We ran hybrid DFT (HSE06) on an InSb(100)/ZnSnSb2(100) stack, fit 3 (remark: not checked against measurements) and found that its VBM of InSb relative to ZnSnSb2 is -0.07 eV and its CBM of InSb relative to ZnSnSb2 is -0.35 eV. When a CdAs2(100)/ZnSe(111)A stack is calculated with r²SCAN+rVV10 with HSE06 band edges, the VBM of CdAs2 relative to ZnSe is 1.03 eV and the CBM of CdAs2 relative to ZnSe is -0.40 eV. We ran r²SCAN+rVV10 with HSE06 band edges on a trigonal SiO2(10-10)/FeP2(010) stack and found that its VBM of SiO2 relative to FeP2 is -2.70 eV and its CBM of SiO2 relative to FeP2 is 3.63 eV. We ran r²SCAN+rVV10 with HSE06 band edges on a SnWO4(010)/NiWO4(120) stack and found that its VBM of SnWO4 relative to NiWO4 is 1.97 eV and its CBM of SnWO4 relative to NiWO4 is -0.13 eV. We ran r²SCAN+rVV10 with dielectric-dependent hybrid r²SCAN band edges on F-43m GaSb(100) on I-42d ZnSnSb2(100), fit 3 (remark: not checked against measurements) and found that its VBM of GaSb relative to ZnSnSb2 is -0.07 eV and its CBM of GaSb relative to ZnSnSb2 is 0.18 eV. We ran r²SCAN+rVV10 with HSE06 band edges on a BaSrTi2O6(100) [perovskite (110)]/cubic GaN(110) stack and found that its VBM of BaSrTi2O6 relative to GaN is -1.29 eV and its CBM of BaSrTi2O6 relative to GaN is -0.99 eV. When a Cu3NbSe4(110)/PtO2(100) stack is calculated with r²SCAN+rVV10 with HSE06 band edges (remark: this method missed its lab check), the VBM of Cu3NbSe4 relative to PtO2 is 0.69 eV. We ran r²SCAN+rVV10 with HSE06 band edges on I-4 Cu2ZnSnS4(100) on P-4m2 AlGaAs2(001) [zincblende (100)] and found that its VBM of Cu2ZnSnS4 relative to AlGaAs2 is 0.04 eV and its CBM of Cu2ZnSnS4 relative to AlGaAs2 is -0.38 eV. When a ZnAs(010)/Gd3BiO3(100) stack is calculated with r²SCAN+rVV10 with HSE06 band edges (remark: 4f levels left out), the VBM of ZnAs relative to Gd3BiO3 is -1.01 eV and the CBM of ZnAs relative to Gd3BiO3 is -0.73 eV. When a hexagonal MoTe2(0001)/CrGeTe3(0001) stack is calculated with r²SCAN+rVV10 with HSE06 band edges, the VBM of MoTe2 relative to CrGeTe3 is 0.03 eV and the CBM of MoTe2 relative to CrGeTe3 is 0.67 eV. We ran r²SCAN+rVV10 with HSE06 band edges on a GeSb2Te4(0001)/rhombohedral GeTe(11-20) stack (remark: this method missed its lab check) and found that its VBM of GeSb2Te4 relative to GeTe is 0.02 eV and its CBM of GeSb2Te4 relative to GeTe is -0.46 eV. We ran r²SCAN+rVV10 with HSE06 band edges on a CuGaS2(101)/ZnGeP2(101) stack, fit 2 (remark: this method missed its lab check) and found that its VBM of CuGaS2 relative to ZnGeP2 is -0.54 eV and its CBM of CuGaS2 relative to ZnGeP2 is -0.22 eV. We ran r²SCAN+rVV10 with dielectric-dependent hybrid r²SCAN band edges on F-43m InP(100) on I-42d MgSiAs2(001), fit 2 (remark: not checked against measurements) and found that its VBM of InP relative to MgSiAs2 is -0.03 eV. When a cubic CuI(100)/ZnSnAs2(100) stack, fit 3 is calculated with r²SCAN+rVV10 with HSE06 band edges (remark: not checked against measurements), the VBM of CuI relative to ZnSnAs2 is -0.11 eV and the CBM of CuI relative to ZnSnAs2 is 1.80 eV. When a Ba2BiSbO6(01-12)/MgGeAs2(001) stack is calculated with r²SCAN+rVV10 with HSE06 band edges, the VBM of Ba2BiSbO6 relative to MgGeAs2 is -1.27 eV and the CBM of Ba2BiSbO6 relative to MgGeAs2 is -0.19 eV. When a CaMg2Bi2(10-11)/FeSe2(010) stack is calculated with r²SCAN+rVV10 with HSE06 band edges, the VBM of CaMg2Bi2 relative to FeSe2 is 0.99 eV and the CBM of CaMg2Bi2 relative to FeSe2 is -0.06 eV.